Simulation summary

* red copper oxide (space group Pn-3m, No. 224), Cl_O–Cl_O center, minimum-energy configuration at every charge state: r2SCAN (remark: not checked against measurements) V_rel (q = +1, E_F = VBM) 7.8 Å3, relaxation volume at charge +1, Fermi level at the bottom of the conduction band 10.7 Å3
* exchange reaction TaH(CH3)3Cl(g) + AlH3(g) → TaH2(CH3)3(g) + AlH2Cl(g): collision-limit rate theory on CCSD(T)//ωB97X-D3(BJ) (remark: not checked against measurements; no saddle was found, and the real rate may be far lower; the pair may be trapped as a complex) log10 of the upper-bound bimolecular rate constant in cm³/(molecule·s) at 100 °C (high-pressure limit) -10.8, log10 of the upper-bound bimolecular rate constant in cm³/(molecule·s) at 200 °C (high-pressure limit) -10.2, log10 of the upper-bound bimolecular rate constant in cm³/(molecule·s) at 300 °C (high-pressure limit) -9.8, log10 of the upper-bound bimolecular rate constant in cm³/(molecule·s) at 400 °C (high-pressure limit) -9.6